First-principles data

Task: estimate the r²SCAN result for SiO2 (Fdd2).
Answer: shear modulus 66 GPa and Young's modulus 166 GPa
Experiment gives SiO2 (amorphous, fused quartz) a Young's modulus of 70 GPa. Experiment gives SiO2 (amorphous, silica glass) a shear modulus of 31.2 GPa.